{"formula": "TS2 for In–N cleavage in InCl₂(H₂O)-NHIn(OH)₂(H₂O) (InN cluster model) by F⁻ in water", "case": "3 further explicit waters, etchant at 1 mol/L, a path on which the metal first binds the new group; at this point: In-N breaks", "xc": "B3LYP-D4/C-PCM", "In-N distance (bond to the leaving group) [Å]": 3.045, "magnitude of the imaginary frequency [cm-1]": 113}